{"formula": "Nb2Pd9Te", "sg": "P4/mmm, No. 123", "xc": "r2SCAN", "CIELAB lightness": 82, "a*": 0.00, "CIELAB b*": 3, "chroma (C*_ab)": 3}
{"formula": "ScPd5", "sg": "Cmmm", "xc": "r2SCAN", "CIELAB lightness": 78, "a*": -1, "CIELAB b*": -5, "chroma (C*_ab)": 5}